r2SCAN meta-GGA run on Si4W3 in I4/mmm, neutral tungsten vacancy (VW), site 4e at 0 0 0.29, W-rich finished: defect formation energy without geometry optimisation = 3.84 eV, ΔM_tot = 0.0 μB
r2SCAN meta-GGA run on YPd2Sn in Fm-3m, dilute Ca solute (remark: it replaces Y) finished: ΔH_soln (at solute saturation) = 0.24 eV, ΔV = 0.0 Å³ per solute atom